Q: What does DFT-r2SCAN give for NiRh (P4/mmm)?
A: The magnetic moment per atom is 0.94 μB per atom.

Q: What does DFT-r2SCAN give for the (01-11) facet of α-Zr2N2S?
A: The ionization potential is 5.31 eV.